First-principles data

binary-encounter-Bethe (BEB) theory on G0W0 levels//ωB97X-D3(BJ) gives gaseous LaCl2Br (name: bromodichlorolanthanum) (remark: not checked against measurements) an electron-impact ionization rate coefficient (Maxwellian electrons, kT = 2 eV) of 5e-16 m³/s, an electron-impact ionization rate coefficient (Maxwellian electrons, kT = 3 eV) of 4.3e-15 m³/s, an electron-impact ionization rate coefficient (Maxwellian electrons, kT = 5 eV) of 2.8e-14 m³/s and an electron-impact ionization rate coefficient (Maxwellian electrons, kT = 10 eV) of 1.3e-13 m³/s. binary-encounter-Bethe (BEB) theory on Hartree-Fock orbitals with an ωB97M-V threshold gives gaseous Co(NH2)(iPr-amd) (name: amido(N,N'-diisopropylacetamidinato)cobalt) (remark: not checked against measurements; its ionization threshold is unsure) an electron-impact ionization rate coefficient (Maxwellian electrons, kT = 2 eV) of 7.4e-16 m³/s, an electron-impact ionization rate coefficient (Maxwellian electrons, kT = 3 eV) of 5.4e-15 m³/s, an electron-impact ionization rate coefficient (Maxwellian electrons, kT = 5 eV) of 3.4e-14 m³/s and an electron-impact ionization rate coefficient (Maxwellian electrons, kT = 10 eV) of 1.8e-13 m³/s. binary-encounter-Bethe (BEB) theory on G0W0 levels//ωB97X-D3(BJ) gives gaseous Me2SO2 (name: dimethyl sulfone) (remark: not checked against measurements) an electron-impact ionization rate coefficient (Maxwellian electrons, kT = 2 eV) of 1.3e-16 m³/s, an electron-impact ionization rate coefficient (Maxwellian electrons, kT = 3 eV) of 1.4e-15 m³/s, an electron-impact ionization rate coefficient (Maxwellian electrons, kT = 5 eV) of 1.1e-14 m³/s and an electron-impact ionization rate coefficient (Maxwellian electrons, kT = 10 eV) of 6.8e-14 m³/s. binary-encounter-Bethe (BEB) theory on G0W0 levels//ωB97X-D3(BJ) gives gaseous BO(OH) (name: hydroxooxoboron) (remark: not checked against measurements) an electron-impact ionization rate coefficient (Maxwellian electrons, kT = 2 eV) of 3.6e-17 m³/s, an electron-impact ionization rate coefficient (Maxwellian electrons, kT = 3 eV) of 4.5e-16 m³/s, an electron-impact ionization rate coefficient (Maxwellian electrons, kT = 5 eV) of 4e-15 m³/s and an electron-impact ionization rate coefficient (Maxwellian electrons, kT = 10 eV) of 2.6e-14 m³/s. binary-encounter-Bethe (BEB) theory on G0W0 levels//ωB97X-D3(BJ) gives gaseous SiF2ClI (name: chlorodifluoroiodosilane) (remark: not checked against measurements) an electron-impact ionization rate coefficient (Maxwellian electrons, kT = 2 eV) of 2.5e-16 m³/s, an electron-impact ionization rate coefficient (Maxwellian electrons, kT = 3 eV) of 2.2e-15 m³/s, an electron-impact ionization rate coefficient (Maxwellian electrons, kT = 5 eV) of 1.6e-14 m³/s and an electron-impact ionization rate coefficient (Maxwellian electrons, kT = 10 eV) of 8.4e-14 m³/s. binary-encounter-Bethe (BEB) theory on Hartree-Fock orbitals with an ωB97M-V threshold predicts that gaseous S(OEt)2 (name: diethoxosulfur) (remark: not checked against measurements) has an electron-impact ionization rate coefficient (Maxwellian electrons, kT = 2 eV) of 4.1e-16 m³/s, an electron-impact ionization rate coefficient (Maxwellian electrons, kT = 3 eV) of 2.9e-15 m³/s, an electron-impact ionization rate coefficient (Maxwellian electrons, kT = 5 eV) of 1.9e-14 m³/s and an electron-impact ionization rate coefficient (Maxwellian electrons, kT = 10 eV) of 1e-13 m³/s. binary-encounter-Bethe (BEB) theory on Hartree-Fock orbitals with an ωB97M-V threshold gives gaseous Fe(CO)2 (name: dicarbonyliron) (remark: not checked against measurements) an electron-impact ionization rate coefficient (Maxwellian electrons, kT = 2 eV) of 7.8e-16 m³/s. binary-encounter-Bethe (BEB) theory on G0W0 levels//ωB97X-D3(BJ) gives gaseous ZrCl3(NH2) (name: amidotrichlorozirconium) (remark: not checked against measurements) an electron-impact ionization rate coefficient (Maxwellian electrons, kT = 2 eV) of 3.2e-16 m³/s, an electron-impact ionization rate coefficient (Maxwellian electrons, kT = 3 eV) of 3.1e-15 m³/s, an electron-impact ionization rate coefficient (Maxwellian electrons, kT = 5 eV) of 2.3e-14 m³/s and an electron-impact ionization rate coefficient (Maxwellian electrons, kT = 10 eV) of 1.2e-13 m³/s. binary-encounter-Bethe (BEB) theory on G0W0 levels//ωB97X-D3(BJ) predicts that gaseous Zr(NMe2)2(OH) (name: bis(dimethylamido)(hydroxo)zirconium) (remark: not checked against measurements) has an electron-impact ionization rate coefficient (Maxwellian electrons, kT = 2 eV) of 2.3e-15 m³/s, an electron-impact ionization rate coefficient (Maxwellian electrons, kT = 3 eV) of 1.1e-14 m³/s, an electron-impact ionization rate coefficient (Maxwellian electrons, kT = 5 eV) of 4.8e-14 m³/s and an electron-impact ionization rate coefficient (Maxwellian electrons, kT = 10 eV) of 2e-13 m³/s. binary-encounter-Bethe (BEB) theory on G0W0 levels//ωB97X-D3(BJ) gives gaseous ZnMe(NC4H8) (name: methyl(pyrrolidino)zinc) (remark: not checked against measurements) an electron-impact ionization rate coefficient (Maxwellian electrons, kT = 2 eV) of 7.1e-16 m³/s, an electron-impact ionization rate coefficient (Maxwellian electrons, kT = 3 eV) of 4.7e-15 m³/s, an electron-impact ionization rate coefficient (Maxwellian electrons, kT = 5 eV) of 2.8e-14 m³/s and an electron-impact ionization rate coefficient (Maxwellian electrons, kT = 10 eV) of 1.4e-13 m³/s. binary-encounter-Bethe (BEB) theory on G0W0 levels//ωB97X-D3(BJ) gives gaseous Ti(GeH3)(NMe2)3 (name: tris(dimethylamido)(germyl)titanium) (remark: not checked against measurements) an electron-impact ionization rate coefficient (Maxwellian electrons, kT = 2 eV) of 1.6e-15 m³/s, an electron-impact ionization rate coefficient (Maxwellian electrons, kT = 3 eV) of 1e-14 m³/s, an electron-impact ionization rate coefficient (Maxwellian electrons, kT = 5 eV) of 5.8e-14 m³/s and an electron-impact ionization rate coefficient (Maxwellian electrons, kT = 10 eV) of 2.7e-13 m³/s. binary-encounter-Bethe (BEB) theory on G0W0 levels//ωB97X-D3(BJ) predicts that gaseous AlH3(PH3) (name: trihydrido(phosphine)aluminium) (remark: not checked against measurements) has an electron-impact ionization rate coefficient (Maxwellian electrons, kT = 2 eV) of 3.2e-16 m³/s, an electron-impact ionization rate coefficient (Maxwellian electrons, kT = 3 eV) of 2.7e-15 m³/s, an electron-impact ionization rate coefficient (Maxwellian electrons, kT = 5 eV) of 1.7e-14 m³/s and an electron-impact ionization rate coefficient (Maxwellian electrons, kT = 10 eV) of 8e-14 m³/s. binary-encounter-Bethe (BEB) theory on Hartree-Fock orbitals with an ωB97M-V threshold predicts that gaseous PH2(NEt2) (name: (diethylamino)phosphine) (remark: not checked against measurements) has an electron-impact ionization rate coefficient (Maxwellian electrons, kT = 2 eV) of 7.5e-16 m³/s, an electron-impact ionization rate coefficient (Maxwellian electrons, kT = 3 eV) of 4.7e-15 m³/s and an electron-impact ionization rate coefficient (Maxwellian electrons, kT = 5 eV) of 2.6e-14 m³/s. binary-encounter-Bethe (BEB) theory on G0W0 levels//ωB97X-D3(BJ) predicts that gaseous WO2 (name: tungsten dioxide) (remark: not checked against measurements; spin-contaminated) has an electron-impact ionization rate coefficient (Maxwellian electrons, kT = 2 eV) of 3.2e-16 m³/s, an electron-impact ionization rate coefficient (Maxwellian electrons, kT = 3 eV) of 2.2e-15 m³/s, an electron-impact ionization rate coefficient (Maxwellian electrons, kT = 5 eV) of 1.3e-14 m³/s and an electron-impact ionization rate coefficient (Maxwellian electrons, kT = 10 eV) of 6e-14 m³/s. binary-encounter-Bethe (BEB) theory on G0W0 levels//ωB97X-D3(BJ) gives gaseous HfCl4(PMe3) (name: tetrachloro(trimethylphosphine)hafnium) (remark: not checked against measurements) an electron-impact ionization rate coefficient (Maxwellian electrons, kT = 2 eV) of 6.4e-16 m³/s, an electron-impact ionization rate coefficient (Maxwellian electrons, kT = 3 eV) of 6e-15 m³/s, an electron-impact ionization rate coefficient (Maxwellian electrons, kT = 5 eV) of 4.2e-14 m³/s and an electron-impact ionization rate coefficient (Maxwellian electrons, kT = 10 eV) of 2.2e-13 m³/s. binary-encounter-Bethe (BEB) theory on Hartree-Fock orbitals with an ωB97M-V threshold gives gaseous Pt(vtms)(CO)2 (name: dicarbonyl(vinyltrimethylsilane)platinum) (remark: not checked against measurements) an electron-impact ionization rate coefficient (Maxwellian electrons, kT = 2 eV) of 5.8e-16 m³/s, an electron-impact ionization rate coefficient (Maxwellian electrons, kT = 3 eV) of 4.7e-15 m³/s, an electron-impact ionization rate coefficient (Maxwellian electrons, kT = 5 eV) of 3.2e-14 m³/s and an electron-impact ionization rate coefficient (Maxwellian electrons, kT = 10 eV) of 1.7e-13 m³/s.